Simulation summary

At the DFT (r2SCAN) level, HfB2 on a β-Ga2O3(100) substrate shows an interface energy of -1.62 J m-2. According to r2SCAN+rVV10, P63/mmc PdTe(10-10) on P-3m1 Sb2Te(0001) has a work of separation (WoS) of 0.43 J m-2, a closest atomic contact across the interface of 3.09 angstrom and a work function difference (PdTe minus Sb2Te) of 0.65 eV. At the r2SCAN+rVV10 with HSE06 band edges level, Pd(111) on a PbF2(111) substrate shows an electron Schottky barrier of 2.94 eV. At the r2SCAN+rVV10 level, Al3Sc(111) on a LaAlO3(10−10) substrate shows a film–substrate separation of 1.54 angstrom. At the r2SCAN+rVV10 level, the hexagonal Tc(0001)/tetragonal ZnF2(101) interface shows a closest atomic contact across the interface of 2.19 angstrom and an interface dipole of -0.76 eV. At the r2SCAN+rVV10 level, Sr(111) on a β-gallia-structured Al2O3(100) substrate shows a film–substrate separation of 2.89 angstrom. According to hybrid DFT (HSE06), the tetragonal AlInP2(100) [zincblende (110)]/tetragonal ZnGeAs2(110) interface (remark: not checked against measurements) has a valence-band offset (AlInP2 minus ZnGeAs2) of -0.71 eV and a conduction-band offset (AlInP2 minus ZnGeAs2) of 0.43 eV. According to DFT (r2SCAN), the a-HfO2–crystalline Ru3Mo interface (remark: a learned potential made the glass; this method failed its lab check) has a metal gate effective work function of 4.240 eV. At the r2SCAN+rVV10 level, P63/mmc Pt2Si3(0001) on Fd-3m LuRh2(111) shows a work of separation (WoS) of 3.61 J m-2, a closest atomic contact across the interface of 2.25 angstrom and a work function difference (Pt2Si3 minus LuRh2) of -0.68 eV. At the DFT (r2SCAN) level, Ga3Cu on amorphous SiO2 (remark: a learned potential made the glass) shows a metal gate effective work function of 4.077 eV, a Φ_m of the separated electrode of 4.279 eV and an unrelaxed W_ad of 0.038 J m-2. At the r2SCAN+rVV10 level, the orthorhombic Ba2ZnSb2(110)/rhombohedral RbErO2(10-14) interface shows a work of separation (WoS) of 0.51 J m-2, a closest atomic contact across the interface of 2.80 angstrom and an interface dipole of 1.05 eV. At the r2SCAN+rVV10 with HSE06 band edges level, Pnma ZrPtGe(001) on P-3m1 SrMg2As2(0001) (remark: this method failed a lab check: a barrier's change between two metals on one substrate) shows an electron Schottky barrier of 0.36 eV and a hole Schottky barrier of 1.50 eV. According to r2SCAN with HSE06 band edges, the a-HfSiO4–MoZn interface (remark: a learned potential made the glass; doubtful) has a hole Schottky barrier of 4.607 eV. At the r2SCAN+rVV10 level, the orthorhombic Ca3GeO(001)/tetragonal MgF2(110) interface shows a work of separation (WoS) of 0.87 J m-2, a closest atomic contact across the interface of 2.34 angstrom and an interface dipole of -0.75 eV. At the r2SCAN+rVV10 with HSE06 band edges level, Pnma Sb2Se3(100) on F-43m AlAs(110) shows a valence-band offset (Sb2Se3 minus AlAs) of -0.43 eV and a conduction-band offset (Sb2Se3 minus AlAs) of -1.07 eV. According to DFT (r2SCAN), the a-La0.8Si0.2O1.6–Si interface (remark: a learned potential made the glass; this method failed its lab check) has a density ρ of the insulating film of 5.597 g/cc and a relative permittivity of the insulating film at optical frequencies of 3.793.